Simulation summary

MoOF4* → MoOF3* + F* on Mo(110) precovered with 14.3 Al/nm², 1.12 nm² cell | rev-vdW-DF2 (remark: this method missed its lab check on clean surfaces' barriers) | apparent activation energy relative to the gas-phase reactant: -3.06 eV | ΔΔE_TS (covered − clean, each vs. gas phase): 0.37 eV
the reaction CH3OH* → CH3O* + H* on Rh(111) precovered with 2.5 Me-amd per nm², 1.57 nm² cell, Me-amd: N,N'-dimethylacetamidinate | RPBE//rev-vdW-DF2 (remark: any barrier to entering the layer is left out) | apparent activation energy relative to the gas-phase reactant: 1.15 eV
reaction Ir(cod)(Cp)* → Ir(cyclo[CCH2CH2CHCHCH2CH2CH])(Cp)* + H* on Ir(211) precovered with 7.7 NH per nm², 1.82 nm² cell, cod: 1,5-cyclooctadiene | r2SCAN+rVV10//rev-vdW-DF2 (remark: the same calculation in rev-vdW-DF2 missed its lab check on clean surfaces' barriers; any barrier to entering the layer is left out) | apparent activation energy relative to the gas-phase reactant: -0.42 eV
the reaction HI* → H* + I* on Ru(0001) precovered with 1.3 cod per nm², 1.59 nm² cell, cod: 1,5-cyclooctadiene | optB88-vdW//rev-vdW-DF2 (remark: the same calculation in rev-vdW-DF2 missed its lab check on clean surfaces' barriers; any barrier to entering the layer is left out; the saddle is mainly another motion than the bond's breaking) | apparent activation energy relative to the gas-phase reactant: -0.50 eV